DFT results

Se-on-Ge defect in atomic layer 5 (site 8, next to 1 Ge and 3 Si atoms) of the Si0.5Ge0.5/amorphous Ti0.50(Si,Ge)0.50 junction, wide sample 2 | PET-MAD (a learned potential, unrelaxed) | bulk-to-site segregation energy: -0.0404 eV
sample 3 of the contact of amorphous Ti0.50(Si,Ge)0.50 on Si0.5Ge0.5 with Ge replaced by B at plane 3, site 3 (2 Ge and 2 Si neighbours) | HSE06 + SOC | bulk-to-site segregation energy: -0.412 eV | change in electron Schottky barrier height: 0.439 eV
B replacing Si in atomic plane 1 of the interface between amorphous Ti0.50Si0.50 and Si (site 5, coordinated to 1 Ti and 4 Si, wide sample 6) | r2SCAN (VASP, relaxed) | bulk-to-site segregation energy: -0.581 eV | change in electron Schottky barrier height: 0.0987 eV | change in volume relative to the undoped structure: -9.98 Å3
Se for Si in the film (site 14, with 5 Ti and 3 Si as neighbours) at a contact of amorphous Ti0.50Si0.50 on Si, wide sample 5 | HSE06 + SOC | bulk-to-site segregation energy: -1.58 eV | change in electron Schottky barrier height: -0.0033 eV
Sb_Si at the a-Ti0.50(Si,Ge)0.50/Si0.5Ge0.5 contact (sample 11, plane 1, site 1, neighbours: 2 Ge, 2 Si) | HSE06 + SOC | bulk-to-site segregation energy: -1.10 eV | change in electron Schottky barrier height: -0.530 eV
amorphous Ti0.62(Si,Ge)0.38 contact on Si0.5Ge0.5 (sample 3) with the Ge atom at site 3 of layer 3 (coordinated to 1 Ti, 1 Ge and 2 Si) replaced by S | PET-MAD (a learned potential, unrelaxed) | bulk-to-site segregation energy: -1.36 eV
As replacing Si in atomic plane 1 of the interface between amorphous Ti0.50Si0.50 and Si (site 1, coordinated to 2 Ti and 3 Si, wide sample 1) | PET-MAD (a learned potential, unrelaxed) | bulk-to-site segregation energy: -0.699 eV